With r2SCAN+rVV10 shifted to the HSE06 gap, we obtain for TlSnBr$_{2}$F in P2$_{1}$/m a n$_{∞}$ of 2.25, an ε$_{inf}$ of 5.08, a n(589 nm) of 2.38, a Δn (long-wavelength limit) of 0.306, a 589 nm birefringence of 0.387 and an Abbe coefficient of 13.